Calculations on a substrate-free ZrO2 film 5 cation layers thick, cut parallel to the (111) plane of the monoclinic P21/c crystal (adsorbate-free (2 × 1) surface unit cell) with r2SCAN+rVV10 (remark: not checked against measurements) yield a diagonal component of the surface stress tensor along the 14.66 Å cell edge (tension positive) of 4.40 N/m, a tension-positive surface stress at right angles to the cell's 14.66 Å side of 1.80 N/m and a magnitude of the surface stress f_xy (x along the 14.66 Å cell edge) of 1.38 N/m.